Simulation summary

compound	space group	case	functional	result
Al4C2SeS	I-4, no. 82	As_Se center	the study of a defect (r2SCAN, along one configuration coordinate)	full width at half-maximum (FWHM) of the defect-related PL band at 300 K 0.32 eV; Huang-Rhys factor of the defect 4.5
CuGaTeSe	I212121, no. 24	Co_Cu center	the study of a defect (r2SCAN+rVV10, along one configuration coordinate)	full width at half-maximum (FWHM) of the defect-related PL band at 300 K 0.19 eV; Huang-Rhys factor of the defect 6.9
Li3PaS4	P2/c	N on S's site	the study of a defect (r2SCAN, along one configuration coordinate)	full width at half-maximum (FWHM) of the defect-related PL band at 300 K 0.45 eV; Huang-Rhys factor of the defect 16.6
beta-cadmium diphosphide	-	Cu_Cd center	the study of a defect (r2SCAN, along one configuration coordinate)	full width at half-maximum (FWHM) of the defect-related PL band at 300 K 0.13 eV
GaGeO3	P-31m	Fe on Ge's site	the study of a defect (r2SCAN, along one configuration coordinate)	full width at half-maximum (FWHM) of the defect-related PL band at 300 K 0.62 eV; Huang-Rhys factor of the defect 10.1
ordered Sb2Se1.5S1.5	Pmc21, no. 26	vanadium incorporated on the antimony sublattice	the study of a defect (r2SCAN+rVV10, along one configuration coordinate)	full width at half-maximum (FWHM) of the defect-related PL band at 300 K 0.36 eV; Huang-Rhys factor of the defect 17.4
alpha-aluminium oxide	-	Co_Al center	the study of a defect (r2SCAN, along one configuration coordinate)	full width at half-maximum (FWHM) of the defect-related PL band at 300 K 0.68 eV; Huang-Rhys factor of the defect 9.9
alpha-germanium(IV) nitride	-	Mn_Ge center	the study of a defect (r2SCAN, along one configuration coordinate)	full width at half-maximum (FWHM) of the defect-related PL band at 300 K 0.55 eV; Huang-Rhys factor of the defect 8.7